First-principles data

LAK on r²SCAN geometries gives an In atom (bonded to 5 O; 2.56 Å from the defect) at interstitial H (charge -1; as a hydroxyl; nearest metals In at 2.4 Å, In at 2.5 Å, In at 2.6 Å, Zn at 2.6 Å and In at 2.9 Å) in amorphous In-Zn mixed oxide with a molar In-to-Zn ratio of 2:1 (remark: such values missed their lab check, which had only other elements; a learned potential made the glass; the structure isn't a minimum in HSE06; it may ionize in a larger cell; metals trap two of the electrons, and in HSE06 such forms are almost never as stable as charge +1; includes a lasting rearrangement of the glass) a quadrupole coupling constant C_Q of ¹¹⁵In of -169 MHz.

HSE06 on r²SCAN geometries gives an In atom (bonded to 5 O; to 6 O without the defect; 2.66 Å from the defect) at an O vacancy (charge +2; the missing O was bonded to 4 In; nearest metals In at 2.3 Å, In at 2.3 Å, In at 2.5 Å, In at 2.7 Å and Ga at 3.8 Å) in amorphous In-Ga oxide (In:Ga = 2:1) (remark: such values missed their lab check, which had only other elements; a learned potential made the glass) a quadrupole coupling constant C_Q of ¹¹⁵In of 415 MHz.